Relaxed structures from a DFT study of CH adsorbed on Al/Sc-terminated Al3Sc(111) precovered with 12.1 N per nm²

They can include metastable forms and reference structures, such as a clean host or a free molecule. Learned potentials proposed many of the starting structures, and made any amorphous part.

A slab (Al48CHN14Sc16), relaxed in rev-vdW-DF2 with the first 32 atoms held:
80
Lattice="11.5808 0 0 -5.7904 10.0292 0 0 0 22.5" pbc="T T F"
Sc 0 0 6
Al 2.895 0 6
Sc 5.79 0 6
Al 8.686 0 6
Al -1.448 2.507 6
Al 1.448 2.507 6
Al 4.343 2.507 6
Al 7.238 2.507 6
Sc -2.895 5.015 6
Al 0 5.015 6
Sc 2.895 5.015 6
Al 5.79 5.015 6
Al -4.343 7.522 6
Al -1.448 7.522 6
Al 1.448 7.522 6
Al 4.343 7.522 6
Al 1.448 0.836 8.364
Al 4.343 0.836 8.364
Al 7.238 0.836 8.364
Al 10.133 0.836 8.364
Sc 0 3.343 8.364
Al 2.895 3.343 8.364
Sc 5.79 3.343 8.364
Al 8.686 3.343 8.364
Al -1.448 5.85 8.364
Al 1.448 5.85 8.364
Al 4.343 5.85 8.364
Al 7.238 5.85 8.364
Sc -2.895 8.358 8.364
Al 0 8.358 8.364
Sc 2.895 8.358 8.364
Al 5.79 8.358 8.364
Al -0.049 1.64 10.604
Sc -0.032 6.828 10.622
Al -4.393 9.066 10.607
Al -1.468 9.237 10.626
Al 4.173 4.11 10.658
Al 7.321 4.173 10.658
Al 2.824 6.661 10.669
Al 1.519 9.241 10.678
Al -2.923 6.751 10.782
Al 4.441 9.104 10.832
Sc 2.772 1.611 10.894
Sc 8.733 1.701 10.884
Al 5.737 1.786 11.155
Al 1.335 4.32 11.155
Al -1.579 4.462 11.288
Sc 5.707 6.487 11.286
N 4.598 8.777 12.772
Al -2.968 9.43 12.874
N 2.432 1.291 12.953
N 8.947 1.565 13.009
Al 3.03 9.736 13.033
N 5.656 1.68 13.101
N 1.349 4.382 13.08
Sc 0.008 9.478 13.079
Sc 0.308 0.344 13.205
N -1.634 4.463 13.281
N 5.499 5.632 13.266
Al -0.089 5.458 13.428
Sc 3.217 5.194 13.479
Al -1.382 2.704 13.705
Sc 7.998 5.132 13.847
Al 7.361 1.708 14.01
Al 1.713 2.765 13.957
Al 5.514 3.696 13.983
Al 4.786 7.365 14.043
Al 4.008 1.412 14.054
N 0.038 7.143 14.211
N -1.688 9.546 14.32
N 1.69 9.67 14.329
N 0.099 1.969 14.385
N 7.211 3.439 14.621
N 3.143 6.841 14.64
C 3.651 3.234 14.725
Al 1.686 7.843 14.679
Al -4.418 8.003 14.742
Al -1.591 7.763 14.767
N -3.086 6.817 14.988
H 3.671 3.534 15.79

A slab (Al48CHN14Sc16), relaxed in rev-vdW-DF2 with the first 32 atoms held:
80
Lattice="11.5808 0 0 -5.7904 10.0292 0 0 0 22.5" pbc="T T F"
Sc 0 0 6
Al 2.895 0 6
Sc 5.79 0 6
Al 8.686 0 6
Al -1.448 2.507 6
Al 1.448 2.507 6
Al 4.343 2.507 6
Al 7.238 2.507 6
Sc -2.895 5.015 6
Al 0 5.015 6
Sc 2.895 5.015 6
Al 5.79 5.015 6
Al -4.343 7.522 6
Al -1.448 7.522 6
Al 1.448 7.522 6
Al 4.343 7.522 6
Al 1.448 0.836 8.364
Al 4.343 0.836 8.364
Al 7.238 0.836 8.364
Al 10.133 0.836 8.364
Sc 0 3.343 8.364
Al 2.895 3.343 8.364
Sc 5.79 3.343 8.364
Al 8.686 3.343 8.364
Al -1.448 5.85 8.364
Al 1.448 5.85 8.364
Al 4.343 5.85 8.364
Al 7.238 5.85 8.364
Sc -2.895 8.358 8.364
Al 0 8.358 8.364
Sc 2.895 8.358 8.364
Al 5.79 8.358 8.364
Al 5.743 1.672 10.581
Al 4.391 4.114 10.629
Sc -0.031 6.568 10.614
Al 2.865 6.638 10.687
Al -3.007 6.668 10.693
Al 1.386 9.068 10.698
Al 4.429 9.289 10.655
Al -0.013 1.692 10.842
Al 1.5 4.141 10.758
Al 7.212 4.208 10.764
Sc 2.918 1.65 10.933
Sc 8.596 1.649 10.93
Al -1.541 4.173 10.894
Sc 5.661 6.668 10.867
Al -1.51 9.012 11.036
Al -4.404 9.178 10.952
N 3.71 6.906 12.562
N 1.876 9.376 12.561
N -1.237 4.53 12.823
Al 1.945 7.586 12.926
Sc 5.908 0.306 13.018
N -1.457 9.028 13.02
Sc 3.283 4.9 13.059
N 3.08 1.751 13.248
N 8.695 1.886 13.242
Al 9.151 0.118 13.28
Al 1.443 2.597 13.288
Al -1.276 2.724 13.267
Al 0.455 5.034 13.372
Al -3.037 9.946 13.416
Sc -3.072 5.335 13.535
Al 4.871 7.759 13.75
Al -1.033 7.569 14.058
C 0.756 6.78 14.206
Al 4.391 2.468 14.333
Al 7.364 2.501 14.335
N 0.043 2.135 14.355
N 4.357 9.308 14.496
N 5.886 1.52 14.591
N 4.28 4.23 14.649
N 6.125 6.76 14.562
N 7.476 4.184 14.824
N -2.456 6.792 14.76
Al 5.887 5.005 14.872
Al -3.968 7.71 14.946
N -4.038 9.499 14.868
Sc 0.041 0.39 15.3
H 1.071 6.714 15.264

A slab (Al48CHN14Sc16), relaxed in rev-vdW-DF2 with the first 32 atoms held:
80
Lattice="11.5808 0 0 -5.7904 10.0292 0 0 0 22.5" pbc="T T F"
Sc 0 0 6
Al 2.895 0 6
Sc 5.79 0 6
Al 8.686 0 6
Al -1.448 2.507 6
Al 1.448 2.507 6
Al 4.343 2.507 6
Al 7.238 2.507 6
Sc -2.895 5.015 6
Al 0 5.015 6
Sc 2.895 5.015 6
Al 5.79 5.015 6
Al -4.343 7.522 6
Al -1.448 7.522 6
Al 1.448 7.522 6
Al 4.343 7.522 6
Al 1.448 0.836 8.364
Al 4.343 0.836 8.364
Al 7.238 0.836 8.364
Al 10.133 0.836 8.364
Sc 0 3.343 8.364
Al 2.895 3.343 8.364
Sc 5.79 3.343 8.364
Al 8.686 3.343 8.364
Al -1.448 5.85 8.364
Al 1.448 5.85 8.364
Al 4.343 5.85 8.364
Al 7.238 5.85 8.364
Sc -2.895 8.358 8.364
Al 0 8.358 8.364
Sc 2.895 8.358 8.364
Al 5.79 8.358 8.364
Al 0.105 1.777 10.631
Al 4.286 9.123 10.638
Al -1.479 9.211 10.611
Sc 8.815 1.623 10.712
Al -1.391 4.175 10.7
Al 4.319 4.151 10.716
Al -2.888 6.629 10.728
Al 2.843 6.602 10.747
Sc 5.768 6.572 10.738
Sc -0.019 6.704 10.74
Al 5.928 1.619 10.753
Al -4.34 9.225 10.83
Al 1.446 4.205 10.92
Al 1.403 9.228 10.972
Sc 2.987 1.7 11.145
Al 7.309 4.066 11.147
Sc 11.216 0.318 12.845
N 1.022 8.851 12.839
N -4.42 9.232 12.776
N 5.772 6.518 12.874
Al 4.375 7.69 12.868
Al -4.184 7.433 13.023
N 7.5 3.895 13.072
N 3.196 1.749 13.408
Sc -2.316 4.893 13.437
Sc -0.736 9.956 13.438
Al 7.505 2.12 13.553
Al 1.581 2.748 13.584
Sc 3.369 5.251 13.618
Al 2.637 9.416 13.659
N 9.111 1.115 13.823
Al 1.103 7.245 13.787
Al 6.431 5.16 13.998
Al 2.217 0.233 14.11
Al 4.671 2.616 14.233
N 6.032 1.444 14.302
N 1.679 4.403 14.337
C 2.998 7.516 14.333
N 0.55 1.379 14.418
N -3.51 6.365 14.401
N 4.887 4.356 14.58
N -0.436 6.599 14.571
Al -1.139 2.09 14.725
N -2.209 9.197 14.714
N -1.373 3.828 14.923
Al 0.075 4.884 14.949
Al -2.06 7.432 14.865
H 3.435 7.357 15.337

A slab (Al48CHN14Sc16), relaxed in rev-vdW-DF2 with the first 32 atoms held:
80
Lattice="11.5808 0 0 -5.7904 10.0292 0 0 0 22.5" pbc="T T F"
Sc 0 0 6
Al 2.895 0 6
Sc 5.79 0 6
Al 8.686 0 6
Al -1.448 2.507 6
Al 1.448 2.507 6
Al 4.343 2.507 6
Al 7.238 2.507 6
Sc -2.895 5.015 6
Al 0 5.015 6
Sc 2.895 5.015 6
Al 5.79 5.015 6
Al -4.343 7.522 6
Al -1.448 7.522 6
Al 1.448 7.522 6
Al 4.343 7.522 6
Al 1.448 0.836 8.364
Al 4.343 0.836 8.364
Al 7.238 0.836 8.364
Al 10.133 0.836 8.364
Sc 0 3.343 8.364
Al 2.895 3.343 8.364
Sc 5.79 3.343 8.364
Al 8.686 3.343 8.364
Al -1.448 5.85 8.364
Al 1.448 5.85 8.364
Al 4.343 5.85 8.364
Al 7.238 5.85 8.364
Sc -2.895 8.358 8.364
Al 0 8.358 8.364
Sc 2.895 8.358 8.364
Al 5.79 8.358 8.364
Al 4.408 4.16 10.63
Al -2.864 6.644 10.637
Al 1.456 9.223 10.603
Al -0.047 1.686 10.692
Al 7.324 4.083 10.66
Al 1.248 4.301 10.685
Al 4.422 9.159 10.741
Al -1.523 9.366 10.713
Sc 8.718 1.586 10.768
Sc 2.803 1.856 10.79
Sc 5.899 6.604 10.844
Al 2.891 6.75 10.791
Al 5.816 1.576 10.88
Sc -0.065 6.86 10.969
Al -4.292 9.253 11.062
Al -1.556 4.128 11.215
N 2.817 6.792 12.739
N 6.019 1.575 12.84
Sc 2.896 4.786 12.891
Al 4.599 2.711 13.014
N 5.97 6.529 13.034
Al 4.411 7.641 13.025
N -4.252 9.39 12.99
N -1.602 4.212 13.23
Al -0.07 5.165 13.275
N -0.198 7.022 13.308
Al 3.043 0.321 13.405
Sc -0.178 0.375 13.412
N 2.879 2.191 13.405
Sc 8.205 5.383 13.368
Sc 0.29 9.54 13.393
Al 7.382 2.413 13.683
Al 5.547 4.918 13.88
N 8.868 1.397 14.012
Al 6.88 7.904 14.034
Al 1.549 7.032 14.082
Al -1.463 2.703 14.215
Al -1.683 7.75 14.223
N 7.045 4.03 14.341
N 1.422 4.835 14.335
N -1.466 9.521 14.317
Al 1.513 2.968 14.393
N -3.233 6.977 14.588
C 4.9 8.726 14.635
N 0.093 1.967 14.663
N 1.667 8.719 14.735
Al 3.144 9.696 14.682
H 4.723 8.076 15.517

A slab (Al48N14Sc16), relaxed in rev-vdW-DF2 with the first 32 atoms held:
78
Lattice="11.5808 0 0 -5.7904 10.0292 0 0 0 22.5" pbc="T T F"
Sc 0 0 6
Al 2.895 0 6
Sc 5.79 0 6
Al 8.686 0 6
Al -1.448 2.507 6
Al 1.448 2.507 6
Al 4.343 2.507 6
Al 7.238 2.507 6
Sc -2.895 5.015 6
Al 0 5.015 6
Sc 2.895 5.015 6
Al 5.79 5.015 6
Al -4.343 7.522 6
Al -1.448 7.522 6
Al 1.448 7.522 6
Al 4.343 7.522 6
Al 1.448 0.836 8.364
Al 4.343 0.836 8.364
Al 7.238 0.836 8.364
Al 10.133 0.836 8.364
Sc 0 3.343 8.364
Al 2.895 3.343 8.364
Sc 5.79 3.343 8.364
Al 8.686 3.343 8.364
Al -1.448 5.85 8.364
Al 1.448 5.85 8.364
Al 4.343 5.85 8.364
Al 7.238 5.85 8.364
Sc -2.895 8.358 8.364
Al 0 8.358 8.364
Sc 2.895 8.358 8.364
Al 5.79 8.358 8.364
Al -0.033 1.645 10.618
Sc -0.033 6.827 10.623
Al -4.367 9.106 10.644
Al 1.486 9.226 10.645
Al 4.21 4.122 10.678
Al 7.32 4.175 10.661
Al 2.827 6.661 10.688
Al 4.433 9.103 10.743
Al -1.513 9.238 10.654
Sc 8.727 1.683 10.827
Al -2.924 6.744 10.779
Sc 2.775 1.662 10.894
Al 5.737 1.734 11.077
Al 1.357 4.358 11.195
Al -1.555 4.453 11.276
Sc 5.729 6.533 11.267
N 4.533 8.68 12.682
N 8.943 1.486 12.913
Al 2.961 9.656 12.91
N 2.489 1.443 13.034
N 5.73 1.677 13.043
Al -3.024 9.567 12.974
Sc -0.015 9.47 13.06
Sc 0.122 0.223 13.181
N 1.401 4.392 13.202
N -1.607 4.48 13.262
N 5.576 5.661 13.276
Sc 3.296 5.18 13.425
Al -0.072 5.499 13.405
Al 10.01 2.716 13.733
Al 5.698 3.689 13.727
Al 1.369 2.678 13.779
Sc 8.057 5.218 13.823
Al 4.087 1.565 14.019
Al 7.401 1.627 13.971
Al 4.802 7.355 14.039
N 0.026 7.178 14.22
N -1.664 9.65 14.338
N 1.703 9.651 14.299
N -0.114 1.877 14.369
N 7.37 3.412 14.484
N 3.149 6.801 14.599
Al 1.697 7.828 14.658
Al -4.431 8.065 14.731
Al -1.584 7.849 14.786
N -3.08 6.899 14.99
